First-principles data

Compound, Space group, Theory, Remark, Energy of mixing from Al5NP4 and Ga5NP4 in the I-4 structure [meV/atom]
Al2Ga3NP4, C2, r²SCAN+D4, doubtful: it includes the strain energy of another functional's geometry, -15.93